DFT results

Pt$_{4}$SeS$_{5}$Te$_{2}$, free-standing 2D crystal / PBE+D3(BJ) / ΔE$_{mix}$ vs. isostructural 2D Pt$_{2}$Se$_{3}$Te and 2D Pt$_{2}$S$_{3}$Te: 8.028 meV per atom